Computed values

Formula & Symmetry & System & Theory & Remark & Result \\
\hline
amorphous HfO2 with 6.7 OH groups/nm² & - & C atom (in C5HF6O2; bonded to O and 2 C; one of 2 alike) of reacted hexafluoroacetylacetone (enol) (split into C5HF6O2 (on Hf) and H (on O)), coverage 0.84 per nm² & r2SCAN ΔSCF on r2SCAN+rVV10 geometries & its lab check passed, but had no case like this; one small patch, and a learned potential made the glass; other products may be lower; less sure, as electrons probably drifted into a level that the hole pulls down & core-level C 1s binding energy (from the vacuum level of the adsorbate-free surface, calibrated to one measured line) 292.01 eV \\
PdAl & P213 & Al on Pd's site paired with one Pd vacancy & DFT (r2SCAN) & this method missed its lab check on diffusion in compounds & effective formation energy (stoichiometric crystal at 300 °C) 3.13 eV \\
STHs (O-O peroxide defect, q = +2) in a-In-Ga-O (In/Ga = 3/1) & - & on atoms within a few Å of an O site at the top of the valence band, originally bonded to Ga at 1.82 Å, In at 2.06 Å, In at 2.10 Å & HISS & a learned potential made the glass; not checked against measurements, and a related check on crystals missed; a single hole may be bound too weakly; one site in one model; includes a lasting rearrangement of the glass & effective correlation energy U -1.14 eV \\
Pt2YB & P6_222 & r2SCAN structure & r2SCAN + SOC + Boltzmann transport with a constant relaxation time & the same calculation in r2SCAN missed its lab check on Hall coefficients for a constant mean free path; the mean Hall coefficient's sign depends on the scattering that is assumed & ordinary weak-field Hall coefficient at 295 K (negative if electron-like) (field along a) -20.3 ×10⁻¹⁰ m³/C; ordinary weak-field Hall coefficient at 295 K (negative if electron-like) (field along c) -38.9 ×10⁻¹⁰ m³/C; ordinary weak-field Hall coefficient at 295 K (negative if electron-like) (averaged over directions) -26.5 ×10⁻¹⁰ m³/C \\
free-standing (101)-cut membrane of rutile-structured SnO2 (P42/mnm) comprising 6 cationic layers & - & with 1 NH3 taken up on each face per 27 Å² cell & PBEsol on r2SCAN+rVV10 geometries & not checked against measurements & surface energy (mean of both faces, relative to the crystal and free NH3 at 0 K) 0.55 J/m²; energy relative to the bulk rutile (P42/mnm) phase and free NH3 at 0 K 155.2 meV per cation; energy change from the bare film (per NH3 taken up, negative if favorable) -1.710 eV \\
ScF3(100) at its fivefold site & - & reaction Sc* + 3 F* + SiBr4(g) → Sc vacancy + ScF2Br(g) + SiFBr3(g) at a top Sc atom (originally bonded to 5 F), 1.62 nm² cell & rev-vdW-DF2//r2SCAN+rVV10 & r2SCAN+rVV10 missed its lab check on which materials etch; the vacancy's form may be peculiar to r2SCAN+rVV10 & overall reaction energy per atom removed 4.70 eV \\
gas-phase reaction SiCl3CH2CHCH2 → CH2CHCH2 + SiCl3 & - & - & RPBE//PBE0-D3(BJ) & not checked against measurements & reaction enthalpy at 298 K 252.2 kJ/mol \\
clean (110) surface of tungsten & - & reaction MoOCl4 → MoOCl3* + Cl* at a full inhibitor layer of 3-hexyne (bound by hexyne → C6H9* + ½ H2; 3.4 per nm²), 1.48 nm² cell, gas at 10 Pa & transition-state theory on rev-vdW-DF2//r2SCAN+rVV10 & not checked against measurements; a product has no bond to the surface, and might desorb; each molecule is taken to wait as the bound ion; its electronic state is in doubt; the adsorbed precursor is ionized, so this holds only at about one per cell; the product can fall back, so it assumes a further step that takes 1 s; with estimated vibrations & log10 of the net rate per site in s⁻¹, ignoring competing reactions (250 °C) -3.6; log10 of the net rate per site in s⁻¹, ignoring competing reactions (400 °C) -5.8; log10 of the net rate per site in s⁻¹, ignoring competing reactions (550 °C) -7.3 \\
indium zinc oxide (amorphous, 5 In per 1 Zn) & - & O atom (bonded to 3 In; 3.01 Å from the defect) at an O vacancy holding one H (charge -1; as H on metal; the missing O was bonded to 3 In; nearest metals In at 1.9 Å, In at 2.0 Å, In at 2.4 Å, In at 2.7 Å and Zn at 4.0 Å) & DFT (r2SCAN) & such values missed their lab check; a learned potential made the glass; the structure isn't a minimum in HSE06; it may ionize in a larger cell; metals trap two of the electrons, and in HSE06 such forms are almost never as stable as charge +1 & quadrupole coupling C_Q of ¹⁷O 4.29 MHz; field-gradient asymmetry η 0.22 \\
Si0.5Ge0.5(100)-(2×1) with one H per dimer atom & - & etch step F2(g) → 2 F (together on its neighbour Si), with the surface's Ge-Si and Si-H parted (the first reaction of F2 near the Ge-Si dimer bond of (*Si)2(*SiH)GeH), at a site where one Ge atom starts bonded to H at 1.54, Si at 2.40, Si at 2.41, Si at 2.44 Å, 1.22 nm² cell & rev-vdW-DF2//r2SCAN+rVV10 & not checked against measurements; one random arrangement of the alloy; other bonds change too & reaction energy (from the separated reactants to the product) -7.15 eV \\
unsupported (0001) nanosheet of 6 cation layers taken from the wurtzite polymorph of GaN (P6_3mc) & - & 2×2 cell, with 3 × (Cl⁻ added on the positive face and H⁺ added on the negative face) per 35 Å² cell & r2SCAN+rVV10 & not checked against measurements & change from the bulk in the spacing between cation layers 1 and 2 (counted from the polarization's positive face) 0.7 %; change from the bulk in the spacing between cation layers 2 and 3 (counted from the polarization's positive face) 0.0 %; change from the bulk in the spacing between cation layers 3 and 4 (counted from the polarization's positive face) -0.1 %; change from the bulk in the spacing between cation layers 4 and 5 (counted from the polarization's positive face) -0.1 %; change from the bulk in the spacing between cation layers 5 and 6 (counted from the polarization's positive face) 0.1 % \\
bond scission of adsorbed NHN that gives NH* and N* on nickel (111) & - & - & r2SCAN+rVV10//rev-vdW-DF2 & the same calculation in rev-vdW-DF2 missed its lab check & activation barrier from the adsorbed reactant 0.51 eV \\
polar orthorhombic ZrO2 whose cation sites are 12.5% Y and 6.25% Ti, with 3.12% of the O sites vacant to compensate & - & stress-free, one quasi-random Zr26Y4Ti2O62 cell & DFT-LDA & not checked against measurements; the polar phase is strongly distorted & mean optical permittivity 5.40 \\
dissociative electron attachment to gas-phase C2H5I yielding I⁻ and C2H5 & - & parent molecule: iodoethane & CCSD(T)//ωB97X-D3(BJ) & not checked against measurements & thermochemical threshold energy at 0 K -0.63 eV \\
amorphous InGaZnO4 (a-InGaZnO4) & - & O atom (bonded to 1 In, 1 Ga and 1 Zn; 3.14 Å from the defect) at an O vacancy holding one H (charge -1; as H on metal; the missing O was bonded to 1 In, 1 Ga and 1 Zn; nearest metals Zn at 2.0 Å, In at 2.1 Å, Ga at 2.2 Å, Ga at 2.6 Å and Ga at 2.9 Å) & DFT (r2SCAN) & such values missed their lab check; a learned potential made the glass; it may ionize in a larger cell; metals trap two of the electrons, and in HSE06 such forms are almost never as stable as charge +1 & quadrupole coupling C_Q of ¹⁷O 4.76 MHz; field-gradient asymmetry η 0.88 \\
densified amorphous SiO2 & - & one NH3 molecule, at one cell's bottleneck, in a ring of 8 Si and 8 O atoms, centred 1.9 Å from the nearest atom of the undisturbed glass, closest contact H to O 1.99 Å, at the transition state & r2SCAN+rVV10 & the glass is a bond-switching model & Bader charge of the molecule 0.03 e; longest bond length in the molecule 1.022 Å; largest displacement of an atom of the glass 0.70 Å; strain energy of the glass 1.01 eV \\
Si(110), with one H on each top Si atom & - & etch step (*Si)(*SiH)SiF2 + HF(g) → (*SiH)SiF3 + *SiH (HF breaking the Si-Si back bond; once the site has reacted with 1 HF), 1.25 nm² cell & transition-state theory on rev-vdW-DF2//r2SCAN+rVV10 & r2SCAN+rVV10 missed its lab check on barriers; a higher saddle may lie on the way & log10 of the rate of crossing the barrier in s⁻¹ (from the gas at 1 Torr, per free site, 25 °C) -13.0; log10 of the rate of crossing the barrier in s⁻¹ (from the gas at 1 Torr, per free site, 250 °C) -6.3; log10 of the rate of crossing the barrier in s⁻¹ (from the gas at 1 Torr, per free site, 600 °C) -2.6; log10 of the rate constant of crossing the barrier in s⁻¹ (from the adsorbed state, 25 °C) -7.7; log10 of the rate constant of crossing the barrier in s⁻¹ (from the adsorbed state, 250 °C) 0.6 \\
C4* (star) → CCC* + C* on Al3Ta(110) (Al-terminated) & - & star-C4: three bare carbon atoms around a fourth & rev-vdW-DF2 & this method missed its lab check & activation barrier from the adsorbed reactant 1.13 eV \\
surface reaction Co(CO)4_ads → Co(CO)3_ads + CO_ads at the Co/Si-terminated (100) surface of CoSi & - & - & RPBE//rev-vdW-DF2 & it probably has a faster way to split; no saddle was found on the path; a reactant or product has no intact minimum & energy of the proposed path's top relative to the gas-phase reactant -1.41 eV \\
Zn (single atom) / free-standing pristine hexagonal SiO2 bilayer & - & - & HSE06+rVV10 on r2SCAN+rVV10 geometries & not checked against measurements & barrier to pass through the sheet from where it lands 1.09 eV \\
the Σ59 (7-13)[11-2] symmetric tilt grain boundary in fcc Cu & - & - & RPBE & the same calculation in r2SCAN missed its lab check & grain boundary energy 0.828 J/m² \\
sinoite (Si2ON2) & - & carbon on the nitrogen site & r2SCAN with HSE06 band edges & the carriers may be the host's own; a charge may not be stable; the host's gap may be too narrow; this method missed its lab check & transition level above valence band (+1/0) 0.34 eV; transition level below conduction band (+1/0) 6.27 eV \\
gaseous TaF2(NH2) & - & name: amidodifluorotantalum & ωB97M-V//ωB97X-D3(BJ) & not checked against measurements & vertical ionization energy 7.28 eV; adiabatic ionization energy 7.20 eV; adiabatic electron affinity 0.52 eV \\
amorphous In-Ga-Zn-O (In:Ga:Zn = 2:3:1) & - & In atom (with a share of the trapped electrons; neighbours O at 2.32, 2.38 and 2.38 Å; nearest metal In at 3.21 Å; 2.25 Å from the defect) at an O vacancy holding one H (charge -1; as H on metal; the missing O was bonded to 2 In and 1 Ga; nearest metals Ga at 1.8 Å, In at 2.2 Å, In at 2.2 Å, Ga at 3.4 Å and In at 3.5 Å) & DFT (r2SCAN) & not checked against measurements; a learned potential made the glass; it may ionize in a larger cell; metals trap two of the electrons, and in HSE06 such forms are almost never as stable as charge +1; includes a lasting rearrangement of the glass; without the cell's charged background, about 0.2 eV higher per unit of positive charge; with the core hole its sign may differ & initial-state In 1s binding-energy shift (relative to its element's mean in the defect-free film) 0.10 eV; initial-state In 1s binding-energy shift (relative to the same atom without the defect) -0.07 eV \\
anatase TiO2:Al,F (1 Al replacing Ti, 1 F replacing O, 8-formula-unit cell) & - & lowest arrangement found, stress-free, space group Cm, the ideal anatase cell's axes a ≤ b & DFT (PBEsol) & not checked against measurements & lattice constant a 3.756 Å; lattice constant b 3.762 Å; lattice constant c 9.522 Å; volume per formula unit 33.63 Å³; largest deviation of a cell angle from 90° 0.1 degrees \\
Cl-terminated Ge(111) (one Cl per surface Ge atom) & - & etch step (*Ge)3GeCl + H2O(g) → (*Ge)2GeCl(OH) + *GeH (H2O breaking the Ge-Ge back bond), 1.25 nm² cell & transition-state theory on HSE06-D3(BJ)//r2SCAN+rVV10 & r2SCAN+rVV10 missed its lab check on barriers & log10 of the rate of crossing the barrier in s⁻¹ (from the gas at 1 Torr, per free site, 25 °C) -35.6; log10 of the rate of crossing the barrier in s⁻¹ (from the gas at 1 Torr, per free site, 250 °C) -19.5; log10 of the rate of crossing the barrier in s⁻¹ (from the gas at 1 Torr, per free site, 600 °C) -10.8; log10 of the rate constant of crossing the barrier in s⁻¹ (from the adsorbed state, 25 °C) -29.4 \\
monoclinic (P21/c) ZrO2 with Ta on 6.25% of the cation sites and N on 3.12% of the anion sites & - & stress-free, one quasi-random Zr30Ta2O62N2 cell & hybrid DFT (HSE06) & not checked against measurements & mean optical permittivity 4.66 \\
zincite (ZnO) & - & copper on the zinc site adjacent to a zinc self-interstitial, charge +1, atom: Zn with 4 O at 1.90 to 2.24 Å, 1 Cu at 2.27 Å and 2 Zn at 2.65 Å, part of the defect & r2SCAN ΔSCF & such values missed their lab check, which had only other elements & core-level Zn 2p binding-energy shift (relative to the perfect crystal) 1.15 eV; initial-state part of the Zn 2p shift (relative to the perfect crystal) 1.58 eV; final-state (screening) part of the Zn 2p shift (relative to the perfect crystal) -0.43 eV \\
GaAs(100)-(2×2), ending in As dimers with one H each & - & band of the bend of AsH bonded to As and two Ga (the higher in wavenumber of 2 such; 4 modes per cell), 1.3 nm² cell & r2SCAN+rVV10 & not checked against measurements & infrared intensity (per cell, field normal to the surface) 0.2 km/mol \\
Pnma Rh2Si(010) under a thin melt-quenched TiN layer & - & layer of 45 atoms per nm², mean of 2 samples, 80 Å² surface cell & r2SCAN + Boltzmann transport & this method missed its lab check on pure metals; a learned potential made the layer; so thin a layer can crystallize, which makes the result depend on the cell; a wider cell would probably scatter more & diffuseness 1 - p of electron scattering (share of drift momentum lost, 0 if specular) 0.674; added resistivity times thickness per surface of a thick film (averaged over current directions) 15.85 μΩ cm nm; added resistivity times thickness per surface of a thick film (current along [100]) 21.14 μΩ cm nm; added resistivity times thickness per surface of a thick film (current along [001]) 10.55 μΩ cm nm \\
O vacancy in the near-interface region of SiO2 on polar-face 4H-SiC & - & 2.6 Å into the amorphous SiO2 from interface 1, the Si face, (0001), of 4H-SiC against SiO2, at a site bonded to 2 Si & hybrid DFT (HSE06) & one site in one model; the carrier is trapped on other atoms nearby; not converged with the cell's size; this method missed its lab check & effective correlation energy U (charge +1) -1.00 eV \\
Cu substituting for W in amorphous W64B20N16 & - & mean over sites & RPBE on r2SCAN geometries & not checked against measurements; a learned potential made the glass & substitution energy (against bulk Cu and bulk W) 0.79 eV \\